Simulation summary

* ordered VPtS1.5Se2.5 in Cm: rVV10 (remark: doubtful: it relaxed to a cell whose proportions differ from the given one's by over 8%) electronic DOS in a window of about ±0.4 eV centered on the Fermi energy 0.448 states/eV per atom, spin polarization ratio near the Fermi energy 53.48 %, maximum site-projected spin moment 0.995 μ_B